1. Y6AsTe3S2 in C2/m: r2SCAN+rVV10 elastic stiffness constant C44 63.1 GPa, elastic stiffness constant C55 62.8 GPa, elastic stiffness constant C66 48.0 GPa, elastic stiffness constant C15 -24.8 GPa, elastic stiffness constant C25 24.8 GPa, elastic stiffness constant C35 0.0 GPa
2. InIr4La2Sb3 in P-4m2: r2SCAN meta-GGA elastic stiffness constant C11 184 GPa, elastic stiffness constant C12 96.8 GPa, elastic stiffness constant C13 132 GPa, elastic stiffness constant C33 196 GPa, elastic stiffness constant C44 47.2 GPa, elastic stiffness constant C66 41.0 GPa
3. CrMn3MgO8 in Cm: r2SCAN+U elastic stiffness constant C44 50.1 GPa, elastic stiffness constant C55 52.8 GPa, elastic stiffness constant C66 74.3 GPa, elastic stiffness constant C15 -5.2 GPa, elastic stiffness constant C25 11.9 GPa, elastic stiffness constant C35 -5.4 GPa
4. Cu2AgZn6 in C2/m: r2SCAN meta-GGA elastic stiffness constant C11 151 GPa, elastic stiffness constant C12 107 GPa, elastic stiffness constant C13 81.9 GPa, elastic stiffness constant C22 127 GPa, elastic stiffness constant C23 105 GPa, elastic stiffness constant C33 143 GPa
5. YSb3S6 in P2_1/m: r2SCAN+rVV10 elastic stiffness constant C11 51.1 GPa, elastic stiffness constant C12 25.4 GPa, elastic stiffness constant C13 20.4 GPa, elastic stiffness constant C22 108 GPa, elastic stiffness constant C23 22.2 GPa, elastic stiffness constant C33 43.4 GPa
6. Ni2CaGe2 in I4/mmm: r2SCAN meta-GGA elastic stiffness constant C11 177 GPa, elastic stiffness constant C12 40.0 GPa, elastic stiffness constant C13 73.3 GPa, elastic stiffness constant C33 150 GPa, elastic stiffness constant C44 48.5 GPa, elastic stiffness constant C66 31.0 GPa
7. B20 CoGe: r2SCAN meta-GGA elastic stiffness constant C11 249 GPa, elastic stiffness constant C12 106 GPa, elastic stiffness constant C44 93.0 GPa
8. Ag2Ir4B3 in Amm2: r2SCAN meta-GGA elastic stiffness constant C44 61.4 GPa, elastic stiffness constant C55 60.6 GPa, elastic stiffness constant C66 74.1 GPa
9. Y4C3 in I-43d: r2SCAN meta-GGA elastic stiffness constant C11 113 GPa, elastic stiffness constant C12 65.3 GPa, elastic stiffness constant C44 31.4 GPa
10. C9H21Bi in Pc: r2SCAN+rVV10 elastic stiffness constant C11 15.3 GPa, elastic stiffness constant C12 5.8 GPa, elastic stiffness constant C13 7.2 GPa, elastic stiffness constant C22 15.4 GPa, elastic stiffness constant C23 6.3 GPa, elastic stiffness constant C33 14.5 GPa
11. Cr(NH3)2HP2O7·3H2O in P-1: r2SCAN+U+rVV10 elastic stiffness constant C45 -2.7 GPa, elastic stiffness constant C46 0.8 GPa, elastic stiffness constant C56 0.2 GPa
12. Fe2TaS3 in P21/m: r2SCAN+rVV10 elastic stiffness constant C46 30.2 GPa
13. ZnRh2Ni6 in C2/m: r2SCAN meta-GGA elastic stiffness constant C44 136 GPa, elastic stiffness constant C55 81.7 GPa, elastic stiffness constant C66 123 GPa, elastic stiffness constant C15 27.6 GPa, elastic stiffness constant C25 3.8 GPa, elastic stiffness constant C35 -30.5 GPa
14. C3H3O3N2Br in P2_1/m: r2SCAN+rVV10 elastic stiffness constant C46 -0.2 GPa
15. YRuIn in P-62m: r2SCAN meta-GGA elastic stiffness constant C11 138 GPa, elastic stiffness constant C12 92.8 GPa, elastic stiffness constant C13 101 GPa, elastic stiffness constant C33 111 GPa, elastic stiffness constant C44 50.6 GPa
16. TbLiO2 in Pnma: r2SCAN meta-GGA elastic stiffness constant C44 51.7 GPa, elastic stiffness constant C55 76.5 GPa, elastic stiffness constant C66 48.7 GPa
17. AlAuS2 in Pccm: r2SCAN+rVV10 elastic stiffness constant C44 17.5 GPa, elastic stiffness constant C55 15.1 GPa, elastic stiffness constant C66 18.5 GPa
18. TaTiSe4 in P2/m: r2SCAN+rVV10 elastic stiffness constant C46 -0.5 GPa
19. PdY2GeSi in C2/m: r2SCAN meta-GGA elastic stiffness constant C44 66.8 GPa, elastic stiffness constant C55 62.6 GPa, elastic stiffness constant C66 70.0 GPa, elastic stiffness constant C15 -1.7 GPa, elastic stiffness constant C25 4.4 GPa, elastic stiffness constant C35 7.1 GPa
20. AgNi9V2 in P4/mmm: r2SCAN meta-GGA elastic stiffness constant C11 304 GPa, elastic stiffness constant C12 179 GPa, elastic stiffness constant C13 170 GPa, elastic stiffness constant C33 304 GPa, elastic stiffness constant C44 124 GPa, elastic stiffness constant C66 143 GPa
21. Cu2Ag2AsO6 in C2/m: r2SCAN meta-GGA elastic stiffness constant C46 -0.9 GPa
22. MoTaC in P4/nmm: r2SCAN meta-GGA elastic stiffness constant C11 511 GPa, elastic stiffness constant C12 170 GPa, elastic stiffness constant C13 188 GPa, elastic stiffness constant C33 508 GPa, elastic stiffness constant C44 134 GPa, elastic stiffness constant C66 230 GPa
23. CaAu2Ge2 in I4/mmm: r2SCAN meta-GGA elastic stiffness constant C11 126 GPa, elastic stiffness constant C12 47.5 GPa, elastic stiffness constant C13 71.8 GPa, elastic stiffness constant C33 139 GPa, elastic stiffness constant C44 22.6 GPa, elastic stiffness constant C66 5.2 GPa
24. CaCr2Al20 in Fd-3m: r2SCAN meta-GGA elastic stiffness constant C11 152 GPa, elastic stiffness constant C12 55.5 GPa, elastic stiffness constant C44 59.1 GPa
25. TiZnN2 in Pna2_1: r2SCAN meta-GGA elastic stiffness constant C11 263 GPa, elastic stiffness constant C12 139 GPa, elastic stiffness constant C13 126 GPa, elastic stiffness constant C22 253 GPa, elastic stiffness constant C23 131 GPa, elastic stiffness constant C33 231 GPa
26. Mo2ScO7F in P2/c: r2SCAN meta-GGA elastic stiffness constant C11 185 GPa, elastic stiffness constant C12 50.7 GPa, elastic stiffness constant C13 44.7 GPa, elastic stiffness constant C22 218 GPa, elastic stiffness constant C23 105 GPa, elastic stiffness constant C33 252 GPa
27. IrCo2 in C2/m: r2SCAN meta-GGA elastic stiffness constant C46 0.5 GPa
28. RhCuLa2O6 in R-3: r2SCAN meta-GGA elastic stiffness constant C11 273 GPa, elastic stiffness constant C12 153 GPa, elastic stiffness constant C13 123 GPa, elastic stiffness constant C33 248 GPa, elastic stiffness constant C44 59.1 GPa, elastic stiffness constant C14 3.8 GPa
29. pentahydroborite (CaB2O(OH)6·2H2O): r2SCAN+rVV10 elastic stiffness constant C24 1.8 GPa, elastic stiffness constant C25 3.2 GPa, elastic stiffness constant C26 -4.7 GPa, elastic stiffness constant C34 3.4 GPa, elastic stiffness constant C35 4.7 GPa, elastic stiffness constant C36 -3.0 GPa
30. CoZr2Ge in P2_1/m: r2SCAN meta-GGA elastic stiffness constant C46 -4.0 GPa
31. VFeO4-I: r2SCAN+U elastic stiffness constant C11 192 GPa, elastic stiffness constant C12 70.4 GPa, elastic stiffness constant C13 55.1 GPa, elastic stiffness constant C22 170 GPa, elastic stiffness constant C23 74.1 GPa, elastic stiffness constant C33 134 GPa
32. AgCs5O2Se in P4/mmm: r2SCAN+rVV10 elastic stiffness constant C11 39.6 GPa, elastic stiffness constant C12 9.2 GPa, elastic stiffness constant C13 16.0 GPa, elastic stiffness constant C33 46.5 GPa, elastic stiffness constant C44 5.9 GPa, elastic stiffness constant C66 5.9 GPa